Computed values

Within HSE06, 15R-ZnS (temperature: 500) is found to have a lattice thermal conductivity in its best direction at 500 K by the Boltzmann equation in HSE06 of 15.32 W/(m K), a mean lattice thermal conductivity with one isotope of each element at 500 K by the Boltzmann equation in HSE06 of 15.88 W/(m K), a share of the heat-carrying phonons' scattering that is by four-phonon collisions at 500 K by the Boltzmann equation in HSE06 of 28.1 %, a free path beyond which half of the heat is carried at 500 K by the Boltzmann equation in HSE06 of 153.9 nm, a lattice thermal conductivity along a at 500 K by the Boltzmann equation in HSE06 of 15.32 W/(m K) and a lattice thermal conductivity along b at 500 K by the Boltzmann equation in HSE06 of 15.32 W/(m K).